DFT results

[DFT-r2SCAN] Nb2VAu9 (P-3m1) (remark: doubtful: the cell and its end members may not have kept one structure): ΔE_mix vs. Pm-3m VAu3 and Pm-3m NbAu3 = -45.50 meV atom⁻¹
[PET-OMat-S (machine-learned potential)] NbV2Au9 (P-3m1) (remark: doubtful: the cell and its end members may not have kept one structure): ΔE_mix vs. Pm-3m VAu3 and Pm-3m NbAu3 = 4.953 meV atom⁻¹